DFT (PBE) run on PtAc(110) surface (Pm-3m) finished: work function = 2.62 eV
r2SCAN meta-GGA run on TlMn3C (Pm-3m) finished: largest atomic moment = 3.32 μB, magnetisation = 0.00 T, size of the spin polarisation at Fermi level = 0.0 %, lead of parallel spins over the best other order = -11 meV per magnetic atom